Calculated properties

With transition-state theory on optB88-vdW//r²SCAN+rVV10, we obtain for the reaction Mo(NtBu)2(NMe2)2 → Mo(NtBu)2(NMe2)* + NMe2* (Mo(NtBu)2(NMe2)2 = bis(tert-butylimido)bis(dimethylamido)molybdenum) at a full inhibitor layer of butylphosphonic acid (bound by BuPO3H2 → PC4H10O3* + ½ H2; 5.4 per nm²), less one molecule per cell, on clean tungsten (110) surface (1.48 nm² surface unit cell, gas-phase pressure of 10 Pa) (remark: not checked against measurements; from a constrained structure, not a true saddle; its electronic state is in doubt; the inhibitors move aside, over an unknown barrier; the reference layer relaxed to a lower form; with estimated vibrations) a log10 of the rate constant of the reaction from the adsorbed state in s⁻¹ (250 °C) of -79.6.